compound & space group & case & functional & remark & surface formation energy [J/m2] \\
\hline
Cu2SbTe3 & Cc & (010) surface, 22.0 Å film & r²SCAN & - & 0.11 \\
Y5SiSe5(100) surface & C2/m & 6.1 Å thick layer & SevenNet-l3i5 (machine-learned potential) & - & 0.98 \\
YTaN2O(010) surface & Pmc21 & 6.1 Å thick layer & AM05 & doubtful: it includes the strain energy of another functional's geometry & 0.74 \\
RuNi8 & I4/mmm & (101) surface, 12.7 Å film & GGA-PBEsol & - & 2.75 \\
ScRuIn intermetallic & P-62m & (10-10) surface, 4.4 Å thick layer & r²SCAN & - & 1.35 \\
magnesium nickel phosphide MgNi4P2 & R-3m & (10-11) surface, 9.7 Å thick layer & HSE12 & doubtful: it includes the strain energy of another functional's geometry & 1.38 \\
LiSrBi intermetallic & P4/nmm & (100) surface, 9.6 Å thick layer & PBEsol+D3 & doubtful: it includes the strain energy of another functional's geometry & 0.89 \\
SrPd2Bi intermetallic & Pna21 & (010) surface, 9.7 Å thick layer & r²SCAN & - & 0.85 \\